## Ti9C7Bi2 in P-3m1
r²SCAN results
E_form: -0.80 eV atom⁻¹

## trigonal WTa27CdSi8N40 in P3m1
r²SCAN results
E_form: -1.24 eV atom⁻¹

## orthorhombic SnSr3Te4 in Cmmm
HSE results
E_form: -1.50 eV atom⁻¹

## MgPd2Sn in Fm-3m
r²SCAN results
E_form: -0.67 eV atom⁻¹

## tetragonal ZnCs2Te2 in P42/mcm
GGA-PBEsol results
E_form: -0.86 eV atom⁻¹

## hexagonal Al3CuTa2 in P63/mmc
r²SCAN results
E_form: -0.42 eV atom⁻¹

## orthorhombic ZrLi2O3 in Fddd
r²SCAN results
E_form: -2.96 eV atom⁻¹
expt.: ZrLi2O3 (C2/c): formation enthalpy = -1760.2 kJ/mol (298.15 K)

## monoclinic As2TeSe2 in C2/m
r2SCAN+rVV10 results
E_form: -0.09 eV atom⁻¹

## CsNbTeO6 in Ima2
HSE results
E_form: -1.93 eV atom⁻¹

## cubic TiSr4N4 in P-43m
HSEsol results
E_form: -0.73 eV atom⁻¹

## monoclinic Mn3O8Te2 in C2
r2SCAN+U+rVV10 results
E_form: -1.61 eV atom⁻¹

## hexagonal ZnTm6Sb2 in P-62m
r²SCAN results
E_form: -0.70 eV atom⁻¹

## Ba4Ti2Nb4O13 in Fmm2
r²SCAN results
E_form: -3.01 eV atom⁻¹

## LiTlZn14S16 in P3m1
r2SCANh results
E_form: -0.98 eV atom⁻¹

## triclinic CuMgO4H4 in P-1
r2SCAN+U+rVV10 results
E_form: -1.41 eV atom⁻¹

## Cd30SnSe16S16 in Cm
r2SCAN+rVV10 results
E_form: -0.72 eV atom⁻¹